First-principles data

Formula & Case & Method & Result \\
\hline
gas-phase TS for protolytic formation of Rh(OOH)(CO)$_2$ from RhCl(CO)$_2$ and H$_2$O$_2$ with release of HCl & singlet reaction channel & ωB97X-D3(BJ) & distance between the Rh and Cl atoms of the bond being broken 2.80 Å; Mayer bond order (MBO) of the Rh–Cl bond being broken 0.26; distance between the H and O atoms of the bond being broken 1.94 Å; Mayer bond order (MBO) of the H–O bond being broken 0.06; length of the developing rhodium–oxygen bond 1.99 Å; Mayer bond index for the forming Rh-O bond 0.73 \\
the gas-phase ligand exchange RhCl(CO)2 + Al(N(CH3)2)3 → Rh(N(CH3)2)(CO)2 + Al(N(CH3)2)2Cl & - & ωB97X-D3(BJ) & first reactant's reacting Rh–Cl bond length 2.24 Å; Mayer bond order of the reacting Rh-Cl bond in the first reactant 0.84; q$_{Hirshfeld}$(Rh) in the first reactant 0.27 e; second reactant's reacting Al–N bond length 1.78 Å; Mayer bond order of the reacting Al-N bond in the second reactant 1.11; q$_{Hirshfeld}$(Al) in reactant 2 0.58 e \\